| Compound | Space group | Method | Remark | Result |
|---|---|---|---|---|
| C5H9N3S | #2 | r2SCAN+rVV10 | - | electron DOS mass mde 5.5 m0; CB effective density of states at 300 K 3.2e+20 per cm³; energy of the next conduction band above the lowest one 0.26 eV; hole mass 6.7 m0; hole density-of-states effective mass 9.6 m0; NV (300 K) 7.5e+20 per cm³ |
| FGaSe | #58 | r2SCAN+rVV10 | - | Vzz(F) 12.0 ×10²¹ V/m²; (Vxx − Vyy)/Vzz at the F site 0.06 |
| Pr2Se5U | #62 | r2SCAN+rVV10 shifted to the HSE06 gap | 4f levels left out | calculated E_onset − Eg 0.05 eV; threshold energy for direct absorption of 10 per micrometer 2.75 eV; direct contribution to the absorption coefficient at 589 nm 4.5 per μm; photovoltaic efficiency limit of a 0.5 μm film from direct optical transitions 28.2 % |
| TcBe22 | Fd-3m | r2SCAN meta-GGA | - | enthalpy of formation -0.08 eV atom⁻¹ |
| AgBi2S5Y | #36 | r2SCAN+rVV10 | - | V/N 24.4 Å^3/atom |
| TiW | #11 | r2SCAN meta-GGA | - | Fermi-level DOS projected onto Ti 3d orbitals (per eV per Ti atom) 1.18; Fermi-level DOS projected onto W 5d orbitals (per eV per W atom) 0.60 |
| Ca12Cu6In | #204 | r2SCAN meta-GGA | - | real part of the dielectric constant at a wavelength of 633 nm -7.5; ε″(633 nm) 12 |
| S2Sb | #12 | r2SCAN+rVV10 | - | K0 34 GPa |